Simulation summary

| Crystal | System | Method | Remark | Reaction enthalpy at 298 K [eV] |
|---|---|---|---|---|
| reaction Ni(iPr-dad)2(g) + 4 SiH3Cl(g) → NiSi2(s) + 4 CH3C(CH2)NH2(g) + 2 SiCl2(g) + 2 C2H4(g) + 4 H2(g) | iPr-dad: 1,4-diisopropyl-1,4-diazabutadiene | ωB97M(2) with measured sublimation enthalpies and rev-vdW-DF2's formation energy of the solid | the same calculation in ωB97M-V missed its lab check | 3.28 |
| reaction Ru(EtCp)(dmpd)(g) + 22/3 H2(g) → Ru(s) + 16/3 C2H4(g) + 10/3 CH4(g) | dmpd: 2,4-dimethylpentadienyl | ωB97M(2) with measured sublimation enthalpies | the same calculation in ωB97M-V missed its lab check | -0.66 |